Calculated properties

When V_Si near the SiO2/Si(001) interface, model 2 (z = 2.7 Å into Si, with z = 0 at interface 1) is calculated with HISS (remark: one site in one model; one charge is only metastable; includes a wider rearrangement of the stack; the same calculation in HSE06 missed its lab check), the E_t − E_v (-1/-2), Si is 1.51 eV.